Q: What does rev-vdW-DF2//r2SCAN+rVV10 give for the reaction Ge2H6(g) → GeH3* + GeH3* (dissociative adsorption; the two halves go to facing atoms of two dimer rows) at whichever two nearby dimer atoms give the lowest path (bare Si and bare Si) on clean Si(001)-2×1, strained by +1.5% in its plane (2.44 nm² cell) (remark: not checked against measurements; the path was followed in a higher electronic state)?
A: The E_rxn (product vs. separated reactants) is -1.97 eV.

Q: What does r2SCAN+rVV10//rev-vdW-DF2 give for Al(CH3)2* → Al(CH3)* + CH3* on Al-terminated Al3Ti(110) (remark: this method puts whole depositions too far uphill)?
A: The ΔE of reaction with adsorbates at infinite separation is 0.09 eV.

Q: What does optB88-vdW//rev-vdW-DF2 give for the dissociation of adsorbed MoOCl2 into adsorbed MoCl2 and O on Mo(321) (remark: this method puts whole depositions too far uphill)?
A: The ΔE of reaction with adsorbates at infinite separation is -0.49 eV.

Q: What does rev-vdW-DF2 give for the reaction Al(CH3)(Cp)* → Al(Cp)* + CH3* on Al/Sc-terminated Al3Sc(111) (remark: this method puts whole depositions too far uphill)?
A: The ΔE of reaction with adsorbates at infinite separation is -0.03 eV.

Q: What does RPBE//r2SCAN+rVV10 give for the etch step *AlF + *F → AlF2(g) (the Al is an adatom, and takes F from the terrace) on RuAl(110), terrace coverage 9.0 F/nm² (1.00 nm² surface cell) (remark: not checked against measurements; its electronic state is in doubt; r2SCAN+rVV10's magnetism here may be an artefact)?
A: The ΔEr for forming the adsorbed products, before they desorb is -0.44 eV.

Q: What does RPBE//rev-vdW-DF2 give for scission of surface-bound CNC(CH2)NC into surface-bound CH2CNC and CN on Ru(0001) (remark: not checked against measurements)?
A: The ΔE of reaction with adsorbates at infinite separation is 0.07 eV.

Task: estimate the rev-vdW-DF2//r2SCAN+rVV10 result for the etch step (*O)3Hf(OH) + HF(g) + H2O(g) → (*O)3HfF + H2O(g) + H2O(g) (HF replacing OH, with H2O as the proton's relay; Hf in place of the reacting Si atom) on α-cristobalite SiO2 cut along the (101) plane and hydroxylated to 4.9 Q³ Si–OH groups per nm² (1.63 nm² surface cell) (remark: not checked against measurements).
Answer: overall reaction energy (isolated reactants to isolated products) -0.47 eV, adsorbed product complex energy with respect to the isolated reactants -1.52 eV and ΔE_des for removal of both gas-phase products 1.05 eV

Task: estimate the rev-vdW-DF2//r2SCAN+rVV10 result for the reaction Si2H6(g) → Si2H5* + H* (dissociative adsorption) at the two atoms of one dimer (bare Si and bare Si) on clean Si(001)-(2×1) with one subsurface Sb atom just below the reaction site (2.36 nm² surface cell) (remark: not checked against measurements).
Answer: E_rxn (product vs. separated reactants) -2.08 eV and energy change from the separated reactants to the product, at the best site located -2.33 eV

Task: estimate the optB88-vdW//rev-vdW-DF2 result for the dissociation of adsorbed SiH2F into adsorbed SiHF and H on Ir(211) (remark: not checked against measurements; a pose with a barely broken bond is lower).
Answer: ΔE of reaction with adsorbates at infinite separation -1.31 eV

Task: estimate the rev-vdW-DF2 result for the dissociation of adsorbed Al(CH3)3Cl into adsorbed Al(CH3)3 and Cl on W(110) (remark: this method puts whole depositions too far uphill; a bond is so stretched that an adsorbate may be little more than its pieces).
Answer: ΔE of reaction with adsorbates at infinite separation 0.07 eV

Task: estimate the r2SCAN+rVV10//rev-vdW-DF2 result for the reaction COH* → CO* + H* on Ni(111) (remark: not checked against measurements).
Answer: ΔE of reaction with adsorbates at infinite separation -1.08 eV

Task: estimate the RPBE//rev-vdW-DF2 result for H atom transfer from adsorbed SiHBr2 to the Si-terminated NbSi2(10-12) surface, leaving SiBr2* (remark: not checked against measurements).
Answer: ΔE of reaction with adsorbates at infinite separation -0.18 eV

Task: estimate the r2SCAN+rVV10//rev-vdW-DF2 result for the elementary step AlH3Cl(ads) + Cu(ads) → AlH2Cl(ads) + CuH(ads) on θ-CuAl2(001) with Al termination (remark: this method puts whole depositions too far uphill; the surface itself rearranges).
Answer: ΔE of reaction with adsorbates at infinite separation 0.20 eV

Q: What does rev-vdW-DF2 on r2SCAN+rVV10 geometries give for the reaction Si-H + H2 → Si-H + H2 of one molecule with one Si-H bond in hydrogenated amorphous silicon carbonitride (a-SiCN:H, 39 at.% H, Si36N22C28H54 cell) (local environment of one 1.46 Å bond selected for low product-state energy: target Si linked to 1 H and 3 N, outgoing H to 1 Si) (remark: the same calculation in r2SCAN+rVV10 missed its lab check on reaction energies; the glass is a bond-switching model; an exchange, so it measures only a rearrangement of the glass)?
A: The reaction energy E_rxn (w.r.t. the isolated molecule and bare glass, by-product outgassed, negative if downhill) is -0.45 eV.

Task: estimate the HSE06-D3(BJ)//r2SCAN+rVV10 result for the etch step PF3(g) → F (on 1 Ga) + PF2 (on 1 Ga and 1 N) (PF3 breaking its P-F bond) on bare (10-10) surface of GaN (0.99 nm² surface cell) (remark: not checked against measurements).
Answer: energy of reaction (infinitely separated reactants to product) -2.21 eV

Q: What does rev-vdW-DF2 give for SiH2OCH(CH2N(CH3)2)(CH3)* + H* formation from SiH3OCH(CH2N(CH3)2)(CH3)* on (100)-oriented, nickel-terminated δ-Ni2Si (axes chosen so that b < a < c) (remark: not checked against measurements)?
A: The ΔE of reaction with adsorbates at infinite separation is -0.07 eV.

Q: What does r2SCAN+rVV10//rev-vdW-DF2 give for the reaction cyclo[CH2CH2CH2CH2CH2CH2]* → cyclo[CH2CH2CH2CH2CH2CH]* + H* on Si-terminated hexagonal MoSi2(10-11) (remark: not checked against measurements)?
A: The ΔE of reaction with adsorbates at infinite separation is -0.45 eV.

Q: What does optB88-vdW//r2SCAN+rVV10 give for the reaction [C2H3O2]* + HfCl4 → Cl* + [C2H3O2]HfCl3* at a full inhibitor layer of acetic acid (bound by AcOH → C2H3O2* + ½ H2; 6.8 per nm²) on bare Co(0001) slab (1.47 nm² supercell) (remark: not checked against measurements)?
A: The ΔE_rxn (separated reactants → adsorbed products) is -1.30 eV.

Q: What does optB88-vdW//r2SCAN+rVV10 give for the reaction Hf(NEtMe)4 → C12H31HfN4* + H* (by C-H scission; Hf(NEtMe)4 = tetrakis(ethylmethylamido)hafnium) on bare Pt(111) slab (1.07 nm² supercell) (remark: not checked against measurements; its electronic state is in doubt)?
A: The energy of the adsorbed products relative to the separated reactants, with surface annealing is -3.46 eV.

Q: What does r2SCAN+rVV10 give for the reaction H2S(g) → SH* + H* (dissociative adsorption) at two atoms of one trimer (bare As and bare As) on clean InAs(111)B-2×2 (1.92 nm² cell) (remark: not checked against measurements; other bonds change too)?
A: The E_rxn (product vs. separated reactants) is 1.11 eV.

Task: estimate the r2SCAN+rVV10//rev-vdW-DF2 result for CH3CCHC(CH3)O(ads) → CH3C(CH)O(ads) + CH3C(ads) on mixed-terminated (Al/Co) CoAl(110) (remark: not checked against measurements; the slab's lower magnetic state isn't used).
Answer: ΔE of reaction with adsorbates at infinite separation -0.50 eV

Task: estimate the rev-vdW-DF2 result for the reaction TaI3* → TaI2* + I* on Si-terminated TaSi2(10-12) (remark: this method puts whole depositions too far uphill; the surface itself rearranges).
Answer: ΔE of reaction with adsorbates at infinite separation -0.23 eV

Task: estimate the r2SCAN+rVV10//rev-vdW-DF2 result for the reaction AlH(CH3)* → Al(CH3)* + H* on Al/Rh-terminated RhAl(110) (remark: this method puts whole depositions too far uphill; a bond is so stretched that an adsorbate may be little more than its pieces).
Answer: ΔE of reaction with adsorbates at infinite separation -0.06 eV

Task: estimate the RPBE//rev-vdW-DF2 result for the reaction Ta(CH3O)* → Ta* + CH3O* on N-terminated ε-TaN(10-11) (remark: this method puts whole depositions too far uphill).
Answer: ΔE of reaction with adsorbates at infinite separation 0.98 eV

Task: estimate the r2SCAN+rVV10//rev-vdW-DF2 result for SiClCH2CHCH2* → CH2CHCH2* + SiCl* on Si-terminated CoSi2(111) (remark: not checked against measurements).
Answer: ΔE of reaction with adsorbates at infinite separation -0.20 eV

Task: estimate the optB88-vdW//rev-vdW-DF2 result for the reaction cyclo[CCHCHCHCH]* → CHCHCHCHC* on Ru/Si-terminated CsCl-type RuSi(110) (remark: not checked against measurements; the surface itself rearranges).
Answer: ΔE of reaction with adsorbates at infinite separation 0.01 eV

Q: What does RPBE//r2SCAN+rVV10 give for the reaction F* + H* → HF(g) (recombinative desorption) at the two atoms of one dimer (Si-F and Ge-H) on otherwise clean Si(001)-2×1 (2.36 nm² supercell) (remark: not checked against measurements)?
A: The ΔE_rxn (to separated products) is 2.03 eV, the reaction energy (to the adsorbed products, before desorption) is 2.03 eV and the ΔE_des (gaseous product) is 0.01 eV.

Q: What does RPBE//r2SCAN+rVV10 give for the reaction SiMe3(NMe2) → SiMe3* + NMe2* (with further changes of bonds; SiMe3(NMe2) = (dimethylamino)trimethylsilane) on bare TiSi2 (C54) (001) (1.57 nm² supercell) (remark: not checked against measurements; other bonds change too; the slab has a lower form)?
A: The energy of the adsorbed products relative to the separated reactants, with surface annealing is 0.27 eV.

Task: estimate the optB88-vdW//rev-vdW-DF2 result for cyclo[C(CH3)(SiCl2)CHCHCHCH]* → cyclo[C(CH3)(SiCl)CHCHCHCH]* + Cl* on Si-terminated PtSi(011) (b < a < c) (remark: not checked against measurements; the surface itself rearranges).
Answer: ΔE of reaction with adsorbates at infinite separation -0.05 eV

Q: What does r2SCAN+rVV10 give for the reaction Si-CH3 + NH3 → Si-NH2 + CH4 of one molecule with one Si-CH3 bond in organosilicate glass (SiCOH) in porous form (methyl:Si = 2:3, cell formula Si27C18O45H54) (search over bonds of this kind, lowest result) (remark: this method missed its lab check on reaction energies; the glass is a bond-switching model)?
A: The reaction energy E_rxn (w.r.t. the isolated molecule and bare glass, by-product outgassed, negative if downhill) is -0.78 eV.

Q: What does r2SCAN+rVV10//rev-vdW-DF2 give for the reaction cyclo[CH(SiCl)CHCHCHCH]* → cyclo[CH(Si)CHCHCHCH]* + Cl* on Si-terminated TiSi(210) (axes b < c < a) (remark: not checked against measurements)?
A: The ΔE of reaction with adsorbates at infinite separation is 0.21 eV.

Q: What does optB88-vdW//r2SCAN+rVV10 give for the reaction Ru(tmm)(CO)3 → Ru(tmm)(CO)2* + CO* (Ru(tmm)(CO)3 = tricarbonyl(trimethylenemethane)ruthenium) at a full inhibitor layer of benzenethiol (bound by PhSH → C6H5S* + ½ H2; 2.8 per nm²), less one molecule per cell, on bare TiN(100) (1.78 nm² cell) (remark: not checked against measurements)?
A: The ΔE_rxn (separated reactants → adsorbed products) is -0.92 eV.